ScNbN₂ [P-3m1] by DFT (r2SCAN) → density of states within about 0.4 eV of the Fermi level 0.181 states/eV per atom, energy relative to the P63/mmc order 189.0 meV/atom
Ag₁₀AlCd [C2/m], (010) plane strained biaxially by -2.25% by TM → density of states within about 0.4 eV of the Fermi level 0.281 states/eV per atom
SnHfSe₄ [P-42c] by DFT (PBEsol) → density of states within about 0.4 eV of the Fermi level 0.236 states/eV per atom
VO [R-3m], initial symmetry R-3m by r2SCAN+SOC → density of states within about 0.4 eV of the Fermi level 0.642 states/eV per atom
Pt₂GaSn [Fdd2] by optB88-vdW → density of states within about 0.4 eV of the Fermi level 0.336 states/eV per atom
Co₂Cu₇Sn₃ [P3m1] by DFT (LDA) → density of states within about 0.4 eV of the Fermi level 0.566 states/eV per atom, spin polarisation near the Fermi level -7.40 %, largest spin moment on one atom 0.238 μB
Au₂Cr₂O₇ [C2/m] by DFT (r2SCAN) → density of states within about 0.4 eV of the Fermi level 0.359 states/eV per atom
NbSe2 [C2/m] by rev-vdW-DF2 → density of states within about 0.4 eV of the Fermi level 0.545 states/eV per atom
Ga₇N₅P₂ [I-4m2], -2% strain applied along the [001] axis by DFT (PBEsol) → density of states within about 0.4 eV of the Fermi level 0.074 states/eV per atom, energy relative to the unstrained cell 1.880 meV/atom, uniaxial stress, positive in tension -2.269 GPa
CrPt₆Au [P4/mmm], alternating spin-up and spin-down (110) planes by DFT (PBEsol) → density of states within about 0.4 eV of the Fermi level 1.088 states/eV per atom, largest spin moment on one atom 2.265 μB
VSn2Pt2S10 [P-3m1], on the lattice of VSn2Pt2Se10 by TASK → density of states within about 0.4 eV of the Fermi level 0.223 states/eV per atom, spin polarisation near the Fermi level 78.05 %, largest spin moment on one atom 1.920 μB
Cd₄Ag₄Bi₃Sb [I4mm] by DFT (PBEsol) → density of states within about 0.4 eV of the Fermi level 0.337 states/eV per atom, shear modulus (Hill average) 9.38 GPa, Young's modulus (Hill average) 26.85 GPa, elastic constant C11 69.80 GPa, elastic constant C12 56.17 GPa, elastic constant C13 61.03 GPa